First-principles data

| formula | space group | theory | enthalpy of formation [eV/atom] |
|---|---|---|---|
| ordered Rb<sub>0.5</sub>Li<sub>0.5</sub>LaTe<sub>2</sub> | Cmcm, no. 63 | r2SCAN+rVV10 | -1.67 |
| Ti<sub>5</sub>Nb<sub>5</sub>Si<sub>6</sub> | Amm2, no. 38 | r2SCAN meta-GGA | -0.73 |
| ScTi2Pt2In3 | Amm2 | r2SCAN meta-GGA | -0.73 |
| Fr5IBr4 | Immm, #71 | r2SCAN+rVV10 | -1.88 |
| MgCoTeO6 | P312 | r2SCAN+U | -1.54 |
| SrPaO<sub>2</sub>N | I4/mcm, no. 140 | r2SCAN meta-GGA | -2.98 |
| KPbPmBr6 | P-31c | r2SCAN+rVV10 | -1.73 |
| Sc<sub>2</sub>Fe<sub>3</sub>Ru | P6<sub>3</sub>/mmc, no. 194 | r2SCAN meta-GGA | -0.26 |
| Pd<sub>12</sub>CuAu<sub>6</sub> | R-3, no. 148 | r2SCAN meta-GGA | -0.07 |
| LaFe2C2 | Fddd | r2SCAN meta-GGA | -0.04 |
| Mg<sub>3</sub>Ni<sub>2</sub> | R-3, no. 148 | r2SCAN meta-GGA | -0.02 |
| Y<sub>2</sub>ScSbO<sub>7</sub> | Imma, no. 74 | r2SCAN meta-GGA | -3.22 |
| GaTaSe<sub>2</sub> | P-6m2, no. 187 | r2SCAN meta-GGA | -0.60 |
| Sc<sub>5</sub>Hf<sub>3</sub> | Pmm2, no. 25 | r2SCAN meta-GGA | 0.02 |
| Li7IrO6 | R3 | r2SCAN meta-GGA | -1.76 |
| Cs<sub>2</sub>RbNbTe<sub>4</sub> | I-42m, no. 121 | r2SCAN+rVV10 | -0.98 |